First-principles data

Q: What does r2SCAN+rVV10 give for the reaction Si3H8(g) → SiH(SiH3)2* + H* (dissociative adsorption; SiH(SiH3)2 goes to the Ge atom and H to the Si atom) at neighbouring atoms of two dimers in one row (bare Si and bare Ge) on clean Si(001)-2x1 (periodic surface cell, 2.36 nm²)?
A: The Si-Ge distance at the transition state (a bond that the reaction forms) is 2.95 Å, the H-Si distance at the transition state (a bond that the reaction forms) is 1.71 Å, the Si-H distance at the transition state (a bond that the reaction breaks) is 1.74 Å and the lower bound on the transition state's imaginary frequency is 100 cm-1.

Task: estimate the r2SCAN+rVV10 result for the reaction Si3H8(g) → Si2H5* + SiH3* (dissociative adsorption) at two bonded surface atoms (bare Ge and bare Ge) on H/Ge(110) surface, H-covered everywhere but the reaction site (periodic surface cell, 1.36 nm²).
Answer: Si-Ge distance at the transition state (a bond that the reaction forms, shorter of two) 2.57 Å, Si-Ge distance at the transition state (a bond that the reaction forms, longer of two) 2.61 Å, Si-Si distance at the transition state (a bond that the reaction breaks) 2.58 Å and lower bound on the transition state's imaginary frequency 189 cm-1